{"formula": "Ge2SeS", "sg": "Pmc21", "xc": "r2SCAN meta-GGA", "B0 [GPa]": 23}
{"formula": "ZrTaOs2", "sg": "No. 225", "xc": "r2SCAN meta-GGA", "B0 [GPa]": 259}
{"formula": "Li2CdSiTe4(120) surface", "sg": "No. 31", "xc": "r2SCAN+rVV10", "surface energy per unit area [J m-2]": 0.31}
{"formula": "AgBS2", "sg": "No. 122", "xc": "r2SCAN meta-GGA", "calculated bandgap [eV]": 2.35}